First-principles data

| formula | symmetry | system | functional | substitution energy [eV] |
|---|---|---|---|---|
| Zr5CuSb3 | P63/mcm, No. 193 | iron-for-copper substitution, sublattice concentration 1/4 | DFT (r2SCAN) | 1.19 |